Computed values

Q: What does HSE06-D3(BJ)//r2SCAN+rVV10 give for the reaction N-H* + LaCp3 → N-La(C5H5)2* + CpH (first ligand exchange) on β-Si3N4(0001) with 6.0 NH2 and 6.0 NH per nm² (1.50 nm² cell) (remark: r2SCAN+rVV10 missed its lab check on barriers)?
A: The E_a (from the adsorbed state) is 1.63 eV, the transition state energy E_TS referenced to the non-interacting reactants is 0.29 eV, the ΔE‡_rev (adsorbed products → TS) is 0.27 eV and the overall barrier E_b (biggest climb from any state to a downstream state, up to and including desorption) is 1.87 eV.

Task: estimate the HSE06-D3(BJ)//r2SCAN+rVV10 result for the etch step (*Ge)(*Si)(*SiF)GeF + HF(g) → (*Ge)(*Si)GeF2 + *SiHF (HF breaking the Ge-Si dimer bond) on Si0.5Ge0.5(100)-(2×1), with one F on each dimer atom (at the Ge that starts bonded to F at 1.75, Si at 2.40, Si at 2.47 and Ge at 2.44 Å, whose 2.47 Å bond breaks, 1.22 nm² cell) (remark: r2SCAN+rVV10 missed its lab check on barriers; one random arrangement of the alloy).
Answer: energy barrier from the adsorbed reactants to the transition state 1.72 eV, transition state energy E_TS referenced to the free reactants 1.25 eV and reverse barrier 1.88 eV

Task: estimate the HSE06-D3(BJ)//r2SCAN+rVV10 result for the etch step (*Si)3Si• + PF5(g) → (*Si)3SiF + PF4(g) (the dangling bond taking F from PF5) on Si(111) covered by 1 ML F (one per top Si atom) (1.15 nm² slab cell) (remark: this method missed its lab check on barriers; semilocal DFT tends to lower or remove radicals' barriers).
Answer: intrinsic activation energy (relative to the adsorbed reactant) 1.06 eV, barrier for the reverse step, starting from the adsorbed products 1.05 eV and largest cumulative energy rise from any state to a later one on the reaction and desorption pathway 1.06 eV

Q: What does HSE06-D3(BJ)//r2SCAN+rVV10 with a ωB97M-V cluster correction give for the etch step (*O)SiF3 + HF(g) → *OH + SiF4(g) (HF breaking the last Si-O back bond, with a neighbouring group of the surface as the proton's relay; once the site has reacted with 2 HF) on α-quartz SiO2(10-10) with 7.6 vicinal silanols per nm² (1.31 nm² cell) (remark: r2SCAN+rVV10 missed its lab check on barriers; a higher saddle may lie on the way; other bonds change too; the saddle covers only a later part of the step)?
A: The energy barrier from the adsorbed reactants to the transition state is 0.81 eV and the transition state energy E_TS referenced to the free reactants is 0.24 eV.

Task: estimate the RPBE//r2SCAN+rVV10 result for the etch step *TiCl2 + HCl(g) → *TiCl2-Cl + H (on 1 O) (HCl splitting its H-Cl bond; once the site has reacted with 2 HCl) on bare anatase TiO2(001) (1.28 nm² slab cell) (remark: not checked against measurements; the reference surface relaxed to a lower form; the surface is metastable, as it has a lower form).
Answer: intrinsic activation energy (relative to the adsorbed reactant) 0.10 eV, apparent activation barrier relative to the separated reactants 0.24 eV, reverse barrier 0.38 eV and overall barrier height, max(E_j − E_i) for state j after state i 0.24 eV

Q: What does rev-vdW-DF2 on r2SCAN+rVV10 geometries give for the reaction Zn-O + H2O → Zn-OH + H-O of one molecule with one Zn-O bond in amorphous ZnSnO3 (at one 1.99 Å bond picked as typical, with the attacked Zn bonded to 4 O, and the leaving O to 4 Zn at angles of 90°, 109° and 113° to the bond) (remark: barely checked against measurements; a learned potential made the glass; other bonds change too; probably about 0.2 eV too low, to judge by coupled cluster on molecules; the search is unsure in glasses with a metal; includes the molecule's move from another atom, where it may react more easily)?
A: The E_a (from the molecule's lowest state next to the bond) is 2.08 eV.

Task: estimate the r2SCAN+rVV10 result for the ligand transfer O* + GeF4 → O-GeF3* + F*, which hands F to a top Mo atom (originally bonded to 6 O) on clean α-MoO3(010) surface (1.29 nm² slab cell) (remark: not checked against measurements; the slab may be too thin).
Answer: intrinsic activation energy (relative to the adsorbed reactant) 0.73 eV, apparent activation barrier relative to the separated reactants 0.31 eV, reverse barrier 0.13 eV and overall barrier height, max(E_j − E_i) for state j after state i 0.73 eV

Task: estimate the PBE0-D3(BJ) on r2SCAN+rVV10 geometries result for the reaction Sn-O + CH3OH → Sn-OCH3 + H-O of one molecule with one Sn-O bond in amorphous SnO2 (at one 2.09 Å bond picked for a low product, with the attacked Sn bonded to 6 O, and the leaving O to 3 Sn at angles of 106° and 124° to the bond) (remark: barely checked against measurements; a learned potential made the glass; other bonds change too; probably about 0.2 eV too low, to judge by coupled cluster on molecules; the search is unsure in glasses with a metal; includes the molecule's move from another atom, where it may react more easily; a higher saddle may lie on the way).
Answer: E_a (from the molecule's lowest state next to the bond) 1.16 eV

Q: What does HSE06-D3(BJ)//r2SCAN+rVV10 give for the reaction NH2* → NH* + H* (decomposition of an adsorbed fragment; the group's H moves to a surface C atom that is two bonds from its site) at two neighbouring top atoms (C-NH2 and bare C) on otherwise H-covered diamond(111) surface (A_cell = 0.88 nm²) (remark: r2SCAN+rVV10 missed its lab check on barriers)?
A: The activation energy E_a is 1.45 eV and the reverse barrier is 1.40 eV.

Task: estimate the HSE06-D3(BJ)//r2SCAN+rVV10 with a ωB97M-V cluster correction result for the etch step (*C)3Si• + HF(g) → (*C)3SiF + H(g) (the dangling bond taking F from HF) on 4H-SiC(0001) with a single hydrogen atom chemisorbed on each first-layer Si atom (A_cell = 0.98 nm²) (remark: r2SCAN+rVV10 missed its lab check on barriers; a lower path may exist; on the hexagonally stacked one of this polytype's two terraces; semilocal DFT tends to lower or remove radicals' barriers).
Answer: energy barrier from the adsorbed reactants to the transition state 0.92 eV and transition state energy E_TS referenced to the free reactants 0.80 eV

Task: estimate the RPBE//r2SCAN+rVV10 result for the reaction SiH2Cl2 → SiH2Cl* + Cl* (dissociative adsorption) on clean Au(111) (in-plane supercell area 1.16 nm²) (remark: r2SCAN+rVV10 missed its lab check on barriers; a lower path may exist).
Answer: activation barrier from the adsorbed state 1.63 eV, relative energy of the transition state (zero = separated reactants) 1.99 eV, reverse barrier 0.77 eV and overall kinetic barrier (largest cumulative energy climb between any state and a later one) 1.99 eV

Q: What does HSE06-D3(BJ)//r2SCAN+rVV10 give for the reaction AsH2C(CH3)3(g) + Cl* → AsHC(CH3)3* + HCl(g) (exchange with a surface group; the molecule's H atom bonds to the surface group's Cl atom, and the rest of the molecule stays on the surface) at a surface In atom on otherwise clean InAs(110) (a neighbouring As bears H, 1.57 nm² cell) (remark: not checked against measurements; a lower path may exist; no saddle was found; the barrier may be largely the molecule's release from another site)?
A: The activation barrier from the adsorbed state is 1.87 eV.